Computed values

| compound | space group | system | theory | remark | result |
|---|---|---|---|---|---|
| orthorhombic PbUO4 (lead uranate) | No. 57 | chlorine-on-oxygen substitution, Wyck. 8e, frac. coords [0.3, 0.09, 0.58] | r2SCAN with HSE06 band edges | - | emission FWHM at room temperature for hole capture in charge state 0 0.58 eV |
| Cu2CrCl6 | P-1 | - | r2SCAN+U+rVV10 | - | exfoliation energy per unit area 13.8 meV Å⁻²; E_exfoliation 49 meV/atom; exfoliation energy E_exf referenced to a more stable stacking sequence 14.0 meV Å⁻²; Φ_monolayer 6.00 eV |
| CoSc7I12 | R-3 | (11-20) surface, ending in I over I, I and Sc, from the bulk band edges | HSE06 | - | IP 4.63 eV |
| monoclinic CaMg2F6(20-1) surface | No. 12 | top layer F, then Mg, from the bulk band edges | HSE06 | - | electron affinity χ 0.94 eV |
| monoclinic zirconia | - | arsenic-on-oxygen substitution, lattice site 4e (0.43, 0.17, 0.66), growth environment where the defect forms most readily | r2SCAN with HSE06 band edges | further charges may be stable | formation energy at the VBM for charge state +3 -4.23 eV; formation energy at the VBM for charge state +2 -1.45 eV; formation energy at the VBM for charge state +1 1.13 eV; formation energy at the VBM for charge state 0 4.62 eV; formation energy at the VBM for charge state -1 7.96 eV |
| triclinic C20H14N2O8 | No. 2 | nitrogen-site vacancy, host decomposition products as atomic reservoirs | r2SCAN+rVV10 with HSE06 band edges | further charges may be stable | formation energy at the VBM for charge state 0 1.92 eV; formation energy at the VBM for charge state -1 4.40 eV |
| cubic ZrRh3B(100) surface | No. 221 | top layer a half layer of ZrRh, then Rh2B | r2SCAN | - | work function Φ 3.66 eV |
| orthorhombic AgZnPS4 | No. 33 | zinc on the silver site, at the chemical potential limit most favorable to the defect | r2SCAN with HSE06 band edges | further charges may be stable | formation energy at the VBM for charge state +1 -0.62 eV; formation energy at the VBM for charge state 0 1.89 eV; formation energy at the VBM for charge state -1 4.24 eV; formation energy at the VBM for charge state -2 7.50 eV; formation energy at the VBM for charge state -3 10.62 eV |
| Sr6YFe(BO3)6 | R-3 | neutral Sr vacancy, Sr-rich | r2SCAN+U | - | total magnetic moment change ΔM -2 μB |
| Na | Im-3m | (100) surface, ending in half a plane of Na over Na | r2SCAN | - | surface relaxation Δz of the outer Na atoms (relative to the slab center, outward positive) -0.23 angstrom |
| HfTiO4 | P-1 | interstitial Ti | r2SCAN with HSE06 band edges | further charges may be stable | number of unpaired electrons in the +4 charge state 0.00; number of unpaired electrons in the +3 charge state 1; number of unpaired electrons in the +2 charge state 2; number of unpaired electrons in the +1 charge state 1; number of unpaired electrons in the 0 charge state 0.00 |
| Mg2V2O7 | P-1 | self-trapped hole | r2SCAN | - | energy gain of the trapped state over the delocalized state 0.74 eV; Et − Ev 1.89 eV; strain energy of the distorted lattice 1.15 eV |
| triclinic C5H16Cl2MgO9P2(001) surface | No. 2 | top layer H, then a half layer of H and H, from the bulk band edges | HSE06 | - | IP 7.24 eV |
| monoclinic BaBiBS4 | No. 12 | sulfur-site vacancy, 4i site at (0.34, 0, 0.95) | r2SCAN with HSE06 band edges | - | ε(0/2+) − Ev 1.74 eV; Ec − ε(0/2+) 1.05 eV; ε(2-/0) − Ev 1.76 eV; Ec − ε(2-/0) 1.02 eV |
| CsHoCdTe3 | Cmcm | In on Cd's site | DD-RSH-CAM | 4f levels left out | ε(-/+) − Ev 1.99 eV; Ec − ε(-/+) 0.56 eV |
| orthorhombic CrFeCoGe(011) surface | No. 44 | top layer Ge, then Fe | r2SCAN | - | work function Φ 5.08 eV |